First-principles data

crystal  symmetry  case  method  remark  average carrier speed at the Fermi level [×10⁵ m/s]
Lu7Te  Cmcm  r2SCAN structure, axes a < b < c  r²SCAN  a lower, magnetic state may exist  2.36